lanthanum lutetium oxide (LaLuO3) (space group R-3c, no. 167) was studied in r2SCAN meta-GGA, where its electron DOS effective mass equals 17 m_e, its effective DOS Nc (T = 300 K) equals 1.8e+21 cm⁻³, its gap to the next-higher conduction band equals 0.03 eV, its hole eff. mass equals 1.2 m_e, its DOS effective mass m*_DOS (holes) equals 1.1 m_e and its effective density of states in the valence band at 300 K equals 3e+19 cm⁻³.
Within r2SCAN+rVV10, Y2K2TeS6 (space group C2/m, no. 12) is found to have an electron DOS effective mass of 4.2 m_e, an effective DOS Nc (T = 300 K) of 2.2e+20 cm⁻³, a gap to the next-higher conduction band of 0.07 eV, a hole eff. mass of 1.7 m_e, a DOS effective mass m*_DOS (holes) of 4.9 m_e and an effective density of states in the valence band at 300 K of 2.8e+20 cm⁻³.
Within r2SCAN+rVV10, BiSrNa2H (space group P4/mmm, no. 123) is found to have an electron DOS effective mass of 0.73 m_e, an effective DOS Nc (T = 300 K) of 1.6e+19 cm⁻³, a gap to the next-higher conduction band of 0.00 eV, a hole eff. mass of 0.33 m_e, a DOS effective mass m*_DOS (holes) of 0.81 m_e and an effective density of states in the valence band at 300 K of 1.8e+19 cm⁻³.
Within r2SCAN+rVV10, InLiTeSe (space group I212121, no. 24) is found to have an electron DOS effective mass of 0.25 m_e, an effective DOS Nc (T = 300 K) of 3.1e+18 cm⁻³, a gap to the next-higher conduction band of 0.95 eV, a hole eff. mass of 0.85 m_e, a DOS effective mass m*_DOS (holes) of 2.6 m_e and an effective density of states in the valence band at 300 K of 1e+20 cm⁻³.
Within r2SCAN+rVV10, dipotassium hexabromoosmate (K2OsBr6) (space group I4/mmm, no. 139) is found to have an electron DOS effective mass of 6.7 m_e, an effective DOS Nc (T = 300 K) of 4.3e+20 cm⁻³, a spacing of the two lowest conduction bands in the spin channel of the CBM of 0.00 eV, a hole eff. mass of 2.0 m_e, a DOS effective mass m*_DOS (holes) of 3.2 m_e and an effective density of states in the valence band at 300 K of 1.4e+20 cm⁻³.
Within r2SCAN meta-GGA, FeLaN3 (space group C2/m, no. 12) is found to have an electron DOS effective mass of 4.3 m_e, an effective DOS Nc (T = 300 K) of 2.2e+20 cm⁻³, a spacing of the two lowest conduction bands in the spin channel of the CBM of 0.05 eV, a hole eff. mass of 1.6 m_e, a DOS effective mass m*_DOS (holes) of 4.3 m_e and an effective density of states in the valence band at 300 K of 2.2e+20 cm⁻³.
MnCdTlCl5 (space group C2/c, no. 15) was studied in r2SCAN+U+rVV10, where its electron DOS effective mass equals 2.4 m_e, its effective DOS Nc (T = 300 K) equals 9.1e+19 cm⁻³, its spacing of the two lowest conduction bands in the spin channel of the CBM equals 0.16 eV, its hole eff. mass equals 3.5 m_e, its DOS effective mass m*_DOS (holes) equals 4.8 m_e and its effective density of states in the valence band at 300 K equals 2.6e+20 cm⁻³.
Cs8HBr4Cl3 (space group R-3m) was studied in r2SCAN+rVV10, where its electron DOS effective mass equals 0.56 m_e, its effective DOS Nc (T = 300 K) equals 1e+19 cm⁻³, its gap to the next-higher conduction band equals 0.11 eV, its hole eff. mass equals 16 m_e, its DOS effective mass m*_DOS (holes) equals 9.9 m_e and its effective density of states in the valence band at 300 K equals 7.8e+20 cm⁻³.